DFT results

compound  system  method  remark  result
pair of neutral Sc and Au atoms in vacuum  collision: head-on, energy: CM frame, electronic state: lowest found  scalar-relativistic ωB97M-V  not checked against measurements  distance of closest approach at 1 eV 1.919 Å; distance of closest approach at 3 eV 1.811 Å; distance of closest approach at 10 eV 1.608 Å; distance of closest approach at 30 eV 1.368 Å; distance of closest approach at 100 eV 1.097 Å; distance of closest approach at 300 eV 0.864 Å
an isolated pair of neutral Zn and Kr atoms  lowest electronic state found, head-on collision, by centre-of-mass energy  scalar-relativistic PBE0  not checked against measurements  distance of closest approach at 1 eV 2.426 Å; distance of closest approach at 3 eV 2.026 Å; distance of closest approach at 10 eV 1.642 Å; distance of closest approach at 30 eV 1.341 Å; distance of closest approach at 100 eV 1.041 Å; distance of closest approach at 300 eV 0.811 Å
pair of neutral S and Ga atoms in vacuum  collision: head-on, energy: CM frame, electronic state: lowest found  scalar-relativistic PBE0  not checked against measurements  distance of closest approach at 1000 eV 0.4949 Å; distance of closest approach at 3000 eV 0.3282 Å
pair of neutral Rb and Pb atoms in vacuum  collision: head-on, energy: CM frame, electronic state: lowest found  scalar-relativistic Hartree-Fock  not checked against measurements; lacks spin-orbit coupling, which matters here  distance of closest approach at 1 eV 2.596 Å; distance of closest approach at 3 eV 2.362 Å; distance of closest approach at 10 eV 1.974 Å; distance of closest approach at 30 eV 1.619 Å; distance of closest approach at 100 eV 1.266 Å
pair of neutral C and P atoms in vacuum  collision: head-on, energy: CM frame, electronic state: lowest found  scalar-relativistic LDA  not checked against measurements  distance of closest approach at 1 eV 1.175 Å; distance of closest approach at 3 eV 1.143 Å; distance of closest approach at 10 eV 1.060 Å; distance of closest approach at 30 eV 0.922 Å; distance of closest approach at 100 eV 0.685 Å; distance of closest approach at 300 eV 0.4717 Å
pair of neutral Fe and Pd atoms in vacuum  collision: head-on, energy: CM frame, electronic state: lowest found  scalar-relativistic PBE0  not checked against measurements  distance of closest approach at 1 eV 1.760 Å; distance of closest approach at 3 eV 1.671 Å; distance of closest approach at 10 eV 1.503 Å; distance of closest approach at 30 eV 1.287 Å; distance of closest approach at 100 eV 1.030 Å; distance of closest approach at 300 eV 0.810 Å
pair of neutral Ca and Au atoms in vacuum  collision: head-on, energy: CM frame, electronic state: lowest found  scalar-relativistic PBE0  not checked against measurements  distance of closest approach at 1 eV 1.937 Å; distance of closest approach at 3 eV 1.827 Å; distance of closest approach at 10 eV 1.618 Å; distance of closest approach at 30 eV 1.376 Å; distance of closest approach at 100 eV 1.100 Å; distance of closest approach at 300 eV 0.862 Å
pair of neutral Zr and Pb atoms in vacuum  collision: head-on, energy: CM frame, electronic state: lowest found  scalar-relativistic Hartree-Fock  not checked against measurements  distance of closest approach at 300 eV 0.995 Å; distance of closest approach at 1000 eV 0.742 Å; distance of closest approach at 3000 eV 0.538 Å
pair of neutral Te and I atoms in vacuum  collision: head-on, energy: CM frame, electronic state: lowest found  scalar-relativistic LDA  not checked against measurements  distance of closest approach at 1 eV 2.078 Å; distance of closest approach at 3 eV 1.999 Å; distance of closest approach at 10 eV 1.830 Å; distance of closest approach at 30 eV 1.597 Å; distance of closest approach at 100 eV 1.288 Å; distance of closest approach at 300 eV 1.015 Å
pair of neutral Co and In atoms in vacuum  collision: head-on, energy: CM frame, electronic state: lowest found  scalar-relativistic CCSD(T)  not checked against measurements; less sure, as one determinant describes the pair poorly  distance of closest approach at 1 eV 1.974 Å; distance of closest approach at 3 eV 1.845 Å; distance of closest approach at 10 eV 1.616 Å; distance of closest approach at 30 eV 1.371 Å
pair of neutral C and F atoms in vacuum  collision: head-on, energy: CM frame, electronic state: lowest found  scalar-relativistic MP2  not checked against measurements  distance of closest approach at 1 eV 0.929 Å; distance of closest approach at 3 eV 0.899 Å; distance of closest approach at 10 eV 0.827 Å; distance of closest approach at 30 eV 0.714 Å; distance of closest approach at 100 eV 0.557 Å; distance of closest approach at 300 eV 0.4008 Å
pair of neutral Ca and Lu atoms in vacuum  collision: head-on, energy: CM frame, electronic state: lowest found  scalar-relativistic LDA  not checked against measurements  distance of closest approach at 1000 eV 0.600 Å; distance of closest approach at 3000 eV 0.4292 Å
pair of neutral Zn and Xe atoms in vacuum  collision: head-on, energy: CM frame, electronic state: lowest found  scalar-relativistic PBE0  not checked against measurements  distance of closest approach at 1000 eV 0.648 Å; distance of closest approach at 3000 eV 0.4617 Å
pair of neutral Na and Cd atoms in vacuum  collision: head-on, energy: CM frame, electronic state: lowest found  scalar-relativistic ωB97M-V  not checked against measurements  distance of closest approach at 1000 eV 0.506 Å; distance of closest approach at 3000 eV 0.3354 Å
pair of neutral He and Ni atoms in vacuum  collision: head-on, energy: CM frame, electronic state: lowest found  scalar-relativistic CCSD(T)  not checked against measurements  distance of closest approach at 3000 eV 0.1218 Å
isolated neutral Mo–Mo diatomic system  collision: head-on, energy: CM frame, electronic state: lowest found  scalar-relativistic LDA  not checked against measurements  distance of closest approach at 1 eV 1.545 Å; distance of closest approach at 3 eV 1.513 Å; distance of closest approach at 10 eV 1.431 Å; distance of closest approach at 30 eV 1.299 Å; distance of closest approach at 100 eV 1.100 Å; distance of closest approach at 300 eV 0.899 Å
pair of neutral Cu and Mo atoms in vacuum  collision: head-on, energy: CM frame, electronic state: lowest found  scalar-relativistic CCSD(T)  not checked against measurements; less sure, as one determinant describes the pair poorly  distance of closest approach at 3 eV 1.747 Å; distance of closest approach at 10 eV 1.534 Å; distance of closest approach at 30 eV 1.299 Å; distance of closest approach at 100 eV 1.037 Å
an isolated pair of neutral N atoms  lowest electronic state found, head-on collision, by centre-of-mass energy  scalar-relativistic PBE0  not checked against measurements  distance of closest approach at 1 eV 0.825 Å; distance of closest approach at 3 eV 0.809 Å; distance of closest approach at 10 eV 0.762 Å; distance of closest approach at 30 eV 0.679 Å; distance of closest approach at 100 eV 0.543 Å; distance of closest approach at 300 eV 0.3854 Å
pair of neutral P and Ti atoms in vacuum  collision: head-on, energy: CM frame, electronic state: lowest found  scalar-relativistic ωB97M-V  not checked against measurements  distance of closest approach at 1 eV 1.656 Å; distance of closest approach at 3 eV 1.577 Å; distance of closest approach at 10 eV 1.409 Å; distance of closest approach at 30 eV 1.181 Å; distance of closest approach at 100 eV 0.927 Å; distance of closest approach at 300 eV 0.688 Å
pair of neutral Mg and Tl atoms in vacuum  collision: head-on, energy: CM frame, electronic state: lowest found  scalar-relativistic PBE0  not checked against measurements  distance of closest approach at 1000 eV 0.563 Å; distance of closest approach at 3000 eV 0.3897 Å
pair of neutral Ge and Nb atoms in vacuum  collision: head-on, energy: CM frame, electronic state: lowest found  scalar-relativistic r2SCAN  not checked against measurements  distance of closest approach at 1 eV 1.833 Å; distance of closest approach at 3 eV 1.750 Å; distance of closest approach at 10 eV 1.585 Å; distance of closest approach at 30 eV 1.363 Å; distance of closest approach at 100 eV 1.093 Å; distance of closest approach at 300 eV 0.844 Å
an isolated pair of neutral Pd and Ir atoms  lowest electronic state found, head-on collision, by centre-of-mass energy  scalar-relativistic r2SCAN  not checked against measurements  distance of closest approach at 300 eV 0.966 Å; distance of closest approach at 1000 eV 0.736 Å; distance of closest approach at 3000 eV 0.542 Å
an isolated pair of neutral Ne and Cr atoms  lowest electronic state found, head-on collision, by centre-of-mass energy  scalar-relativistic PBE0  not checked against measurements  distance of closest approach at 1 eV 1.955 Å; distance of closest approach at 3 eV 1.652 Å; distance of closest approach at 10 eV 1.345 Å; distance of closest approach at 30 eV 1.103 Å; distance of closest approach at 100 eV 0.814 Å; distance of closest approach at 300 eV 0.586 Å
an isolated pair of neutral S and Ca atoms  lowest electronic state found, head-on collision, by centre-of-mass energy  scalar-relativistic ωB97M-V  not checked against measurements  distance of closest approach at 1000 eV 0.4495 Å; distance of closest approach at 3000 eV 0.2909 Å
pair of neutral Sb and Au atoms in vacuum  collision: head-on, energy: CM frame, electronic state: lowest found  scalar-relativistic LDA  not checked against measurements  distance of closest approach at 1 eV 1.930 Å; distance of closest approach at 3 eV 1.863 Å; distance of closest approach at 10 eV 1.716 Å; distance of closest approach at 30 eV 1.521 Å; distance of closest approach at 100 eV 1.267 Å; distance of closest approach at 300 eV 1.019 Å
an isolated pair of neutral H and I atoms  lowest electronic state found, head-on collision, by centre-of-mass energy  scalar-relativistic Hartree-Fock  not checked against measurements  distance of closest approach at 1 eV 1.203 Å; distance of closest approach at 3 eV 1.131 Å; distance of closest approach at 10 eV 0.983 Å; distance of closest approach at 30 eV 0.790 Å; distance of closest approach at 100 eV 0.547 Å; distance of closest approach at 300 eV 0.3622 Å
isolated neutral Ir–Ir diatomic system  collision: head-on, energy: CM frame, electronic state: lowest found  scalar-relativistic PBE0  not checked against measurements  distance of closest approach at 1000 eV 0.775 Å; distance of closest approach at 3000 eV 0.587 Å
pair of neutral O and F atoms in vacuum  collision: head-on, energy: CM frame, electronic state: lowest found  scalar-relativistic MP2  not checked against measurements; the basis may hold a barely bound electron too tightly  distance of closest approach at 30 eV 0.765 Å
an isolated pair of neutral Ne and Te atoms  lowest electronic state found, head-on collision, by centre-of-mass energy  scalar-relativistic CCSD(T)  not checked against measurements  distance of closest approach at 1 eV 2.286 Å; distance of closest approach at 3 eV 1.864 Å; distance of closest approach at 10 eV 1.497 Å; distance of closest approach at 30 eV 1.235 Å; distance of closest approach at 100 eV 0.976 Å; distance of closest approach at 300 eV 0.739 Å
pair of neutral Kr and Sr atoms in vacuum  collision: head-on, energy: CM frame, electronic state: lowest found  scalar-relativistic MP2  not checked against measurements; less sure, as one determinant describes the pair poorly  distance of closest approach at 100 eV 1.195 Å
pair of neutral Ca and Zn atoms in vacuum  collision: head-on, energy: CM frame, electronic state: lowest found  scalar-relativistic PBE0  not checked against measurements  distance of closest approach at 1000 eV 0.517 Å; distance of closest approach at 3000 eV 0.3481 Å
an isolated pair of neutral Li and S atoms  lowest electronic state found, head-on collision, by centre-of-mass energy  scalar-relativistic Hartree-Fock  not checked against measurements  distance of closest approach at 1000 eV 0.2222 Å; distance of closest approach at 3000 eV 0.1158 Å